Computed values

compound; space group; theory; bulk modulus [GPa]
Ti4Mn4Co4SnGe3; P-43m; DFT-PBEsol; 216